Computed values

HSE06 on r²SCAN geometries predicts that an H atom (of a hydroxyl; nearest O at 1.003 and 1.60 Å; its O has Ga at 1.89 Å (which has 4 O), In at 2.31 Å (6 O)) at interstitial H (charge -1; as a hydroxyl; nearest metals Ga at 2.3 Å, In at 2.5 Å, Ga at 2.6 Å, In at 2.8 Å and Ga at 2.9 Å) in a-In–Ga–Zn–O with cation ratio In:Ga:Zn = 1:2:1 (remark: such values missed their lab check, which had only other elements; a learned potential made the glass; it may ionize in a larger cell; metals trap two of the electrons, and in HSE06 such forms are almost never as stable as charge +1; includes a lasting rearrangement of the glass) has a ²H quadrupolar coupling constant (C_Q) of 0.183 MHz and a ηQ of 0.17.